HSE gives a complex of a Sn-on-Zn substitution and a missing Zn atom in ZnO (charge +1, spin 1/2, about C1 symmetry, nucleus: Zn with 4 O at 1.94 to 2.00 Å, 2.0 Å from the atom with the most spin) (remark: the isotropic part lacks core polarization) an isotropic part of the zinc-67 hyperfine coupling of -20.0 MHz and a ⁶⁷Zn anisotropic hyperfine constant b (A∥ = a + 2b) of -1.90 MHz.